DFT results

When W on the Al site (W_Al) in monoclinic ordered In0.125Al0.875N (space group Cm) (ordered alloy, Wyckoff position 4b, coordinated by 4 N at an average distance of 1.90 Å) is calculated with DD-RSH-CAM, the nearest-neighbor W-N distance (charge state 0) is 2.00 Å, the displacement of W from the lattice site in charge state 0 is 0.22 Å, the nearest-neighbor W-N distance (charge state -1) is 2.04 Å and the displacement of W from the lattice site in charge state -1 is 0.27 Å.